First-principles data

Calculations on the reaction Ru(cymene)(chd)* → Ru(chd)* + cymene* on Ru(10-15) precovered with 0.6 cymene per nm² (1.69 nm² cell, chd: 1,3-cyclohexadiene, cymene: p-cymene) with rev-vdW-DF2 (remark: this method missed its lab check on clean surfaces' barriers; the barrier may be far too high, as the path may not begin at the reactant's lowest pose; the search may have missed a lower arrangement of the layer; the clean surface was searched harder than the layer) yield a change in transition-state energy from the clean surface, with both energies relative to the gas of 0.66 eV.
Calculations on the gas-phase ligand exchange Rh(Me-amd)(CO)2 + Si2H6 → RhH(CO)2 + CH3NC(CH3)N(CH3)SiH2SiH3 (Me-amd: N,N'-dimethylacetamidinate) with PW6B95-D3(BJ)//ωB97X-D3(BJ) (remark: not checked against measurements) yield a ΔH_rxn at 298 K of 70.5 kJ mol⁻¹.